Computed values

Within SOGGA11-X, CdAlGaSe3Te (#1) is found to have a computed lowest direct band-gap energy E_dir of 4.159 eV.